Crystal	Case	Theory	Remark	Result
Pt atom dissolved interstitially in amorphous Si2N2O	total cell charge -1, mean over cells of the lowest-energy site	r2SCAN meta-GGA	a learned potential made the glass	Bader partial charge of platinum -0.78 e; total magnetisation 1 μB
Pt_W substitutional defect in amorphous Ta40W35Si25	mean across local environments, one per site	r2SCAN meta-GGA	a learned potential made the glass	Bader partial charge of platinum -1.60 e; volume enclosed by the zero-flux surfaces around Pt 20.5 Å³; magnetic moment per Pt atom 0 μB; nearest-neighbour distance from Pt 2.42 Å